First-principles data

When the Al2 Fe1 Ru1 (110) surface (Fm$\bar{3}$m) (thickness t = 8.3 Å) is calculated with DFT (PBEsol), the surface formation energy is 2.34 J m⁻².

We ran BEEF-vdW on the Al4 Cr1 Hf1 (001) surface (Pmma) (thickness t = 19.7 Å) (remark: doubtful: it includes the strain energy of another functional's geometry) and found that its surface formation energy is 1.31 J m⁻².

When the Ni3 Rh2 (001) surface (Immm) (thickness t = 6.4 Å) is calculated with PET-OMat-S (machine-learned potential), the surface formation energy is 2.14 J m⁻².

When the Ba1 Ni1 Sb1 (001) surface (P2$_{1}$3) (thickness t = 13.6 Å) is calculated with MS0 (remark: doubtful: it includes the strain energy of another functional's geometry), the surface formation energy is 0.64 J m⁻².

When the Ba2 O8 Zr3 (110) surface (C2/m) (thickness t = 11.5 Å) is calculated with HSE06 hybrid DFT, the surface formation energy is 0.83 J m⁻².

We ran r2SCAN meta-GGA on the (11-20) surface of YbZn2As2 (P-3m1) (4.1 Å film) and found that its surface formation energy is 0.74 J m⁻².

When the Pt1 Sn1 Te1 (100) surface (Pca2$_{1}$) (thickness t = 13.0 Å) is calculated with r2SCAN meta-GGA, the surface formation energy is 0.86 J m⁻².

We ran DFT (PBEsol) on the Ba1 Ir1 (11$\bar{2}$0) surface (R$\bar{3}$m) (thickness t = 4.4 Å) and found that its surface formation energy is 0.77 J m⁻².

When the Au1 Cu1 Ni3 Sn2 (010) surface (Cm) (thickness t = 5.9 Å) is calculated with PET-OMat-S (machine-learned potential), the surface formation energy is 1.04 J m⁻².

When the (010) surface of Rb2AgCl7 (C2/m) (13.7 Å film) is calculated with mBEEF (remark: doubtful: it includes the strain energy of another functional's geometry), the surface formation energy is 0.15 J m⁻².

When the Al4 Cu1 Ni2 Pt1 (110) surface (P4mm) (thickness t = 8.2 Å) is calculated with MACE-MPA-0 (machine-learned potential), the surface formation energy is 1.21 J m⁻².

When the Ta1 W2 (001) surface (C2/m) (thickness t = 12.1 Å) is calculated with optPBE-vdW (remark: doubtful: it includes the strain energy of another functional's geometry), the surface formation energy is 3.42 J m⁻².

When the (11-20) surface of TiNbNi2Zn2 (P-3m1) (8.5 Å film) is calculated with N12 (remark: doubtful: it includes the strain energy of another functional's geometry), the surface formation energy is 2.26 J m⁻².

We ran r2SCAN meta-GGA on the (110) surface of MoRh2Al (P4/mmm) (9.9 Å film) and found that its surface formation energy is 2.63 J m⁻².

When the La2 Ni1 Sn4 (010) surface (Amm2) (thickness t = 11.3 Å) is calculated with WC (remark: doubtful: it includes the strain energy of another functional's geometry), the surface formation energy is 1.23 J m⁻².

We ran PET-MAD-S 1.6 (machine-learned potential) on the Li2 Ra1 Se4 Sn1 (100) surface (I$\bar{4}$2m) (thickness t = 7.1 Å) and found that its surface formation energy is 0.38 J m⁻².

We ran HSE06 hybrid DFT on the (11-20) surface of RbHgBiBr6 (P312) (11.0 Å film) (remark: doubtful: the cells may differ in a second way, such as a distortion that only some of them made, so their differences needn't come from the stated change) and found that its surface formation energy is 0.05 J m⁻².

We ran mBEEF on the (110) surface of CrB-type YGe (Cmcm) (3.9 Å film) (remark: doubtful: it includes the strain energy of another functional's geometry) and found that its surface formation energy is 1.57 J m⁻².

When the Co2 Rh3 Ru1 (11$\bar{2}$0) surface (P3m1) (thickness t = 7.9 Å) is calculated with DFT (PBEsol), the surface formation energy is 2.94 J m⁻².

We ran DFT (PBEsol) on the Fe1 Ga6 Y2 (111) surface (Fm$\bar{3}$m) (thickness t = 4.9 Å) and found that its surface formation energy is 1.31 J m⁻².

When the (010) surface of In2Al3PAs4 (Cm) (8.2 Å film) is calculated with HSE06 hybrid DFT, the surface formation energy is 0.69 J m⁻².

We ran HSE06 hybrid DFT on the Co2 La1 Zn5 (010) surface (Immm) (thickness t = 3.6 Å) (remark: doubtful: it includes the strain energy of another functional's geometry) and found that its surface formation energy is 1.16 J m⁻².

When the C1 Cr3 Ga1 (110) surface (Cmcm) (thickness t = 5.4 Å) is calculated with MACE-MPA-0 (machine-learned potential), the surface formation energy is 2.32 J m⁻².

When the Co1 Ir8 Rh2 (001) surface (C2/m) (thickness t = 11.6 Å) is calculated with DFT (PBEsol), the surface formation energy is 3.30 J m⁻².

When the Ag4 La1 Mg5 (110) surface (P4/mmm) (thickness t = 9.3 Å) is calculated with HISS (remark: doubtful: it includes the strain energy of another functional's geometry), the surface formation energy is 0.83 J m⁻².

We ran r2SCAN meta-GGA on the Fe1 Pd3 Ti4 (110) surface (P4/mmm) (thickness t = 8.0 Å) and found that its surface formation energy is 1.95 J m⁻².

We ran r2SCAN+rVV10 on the half-Heusler VRuSb (110) surface (thickness t = 8.4 Å) and found that its surface formation energy is 2.05 J m⁻².

We ran r2SCAN meta-GGA on the (010) surface of InGa3PAs3 (P1) (6.0 Å film) and found that its surface formation energy is 0.72 J m⁻².

We ran DFT (PBEsol) on the (100) surface of Cd3Zn2S5 (C2) (13.4 Å film) and found that its surface formation energy is 0.87 J m⁻².

We ran WC on the C1 Hf2 (11$\bar{2}$0) surface (R$\bar{3}$m) (thickness t = 8.1 Å) (remark: doubtful: it includes the strain energy of another functional's geometry) and found that its surface formation energy is 3.06 J m⁻².

When the orthorhombic nickel germanide (010) surface (thickness t = 5.1 Å) is calculated with DFT (PBEsol), the surface formation energy is 1.67 J m⁻².

We ran DFT (PBEsol) on the (010) surface of Zr6IrCu5 (Cmmm) (20.4 Å film) (remark: doubtful: the cells may differ in a second way, such as a distortion that only some of them made, so their differences needn't come from the stated change) and found that its surface formation energy is 1.80 J m⁻².